Simulation summary

ωB97M-V/SMD//B3LYP-D4 predicts that the aqueous-phase scission of the Si-O linkage by HF in the Si(OSiH3)2(CH3)-OSiH3 cluster representing a low-κ SiCOH dielectric (extra explicit waters: 3, etchant: 1 M, mechanism: associative) (remark: this method missed its lab check) has a maximum Gibbs energy rise from the reactants or any minimum to a later transition state at 25 °C of 71.4 kJ/mol, a log10 of the per-bond transition state theory rate in s⁻¹ at 25 °C in 1 M etchant of 0.3 and an Eyring log(k_2/M⁻¹ s⁻¹) per bond at 25 °C and infinite dilution of 0.3. ωB97M-V/C-PCM//B3LYP-D4 predicts that the solution-phase Si-Si bond oxidation of SiF3-Si(SiH3)3 (Si cluster model, oxidizer: H2O2, solvent: water) (stepwise oxidative pathway, 1 M etchant, 3 added explicit waters) (remark: this method missed its lab check) has a maximum Gibbs energy rise from the reactants or any minimum to a later transition state at 25 °C of 68.1 kJ/mol and a log10 of the per-bond transition state theory rate in s⁻¹ at 25 °C in 1 M etchant of 0.9. r2SCAN-D4/SMD//B3LYP-D4 predicts that the aqueous cleavage of the Si-Si bond of Si(OSiH3)(SiH3)(OH)-SiH3 (a cluster model of silicon with oxygen) by F⁻ (extra explicit waters: 3, etchant: 1 M, mechanism: associative) (remark: this method missed its lab check) has a maximum Gibbs energy rise from the reactants or any minimum to a later transition state at 25 °C of 46.1 kJ/mol and a log10 of the per-bond transition state theory rate in s⁻¹ at 25 °C in 1 M etchant of 4.7. PBE0-D3(BJ)/SMD//B3LYP-D4 predicts that the oxidative reaction of H2O2 with the Ge–H bond of Ge(SiH3)F2–H (a molecular model of SiGe) in aqueous medium (stepwise oxidative pathway, 1 M etchant, 3 added explicit waters) (remark: this method missed its lab check; ωB97M-V's barriers for Ge and SiGe are far above those from measured etch rates) has a maximum Gibbs energy rise from the reactants or any minimum to a later transition state at 25 °C of 117.4 kJ/mol and a log10 of the per-bond transition state theory rate in s⁻¹ at 25 °C in 1 M etchant of -7.8.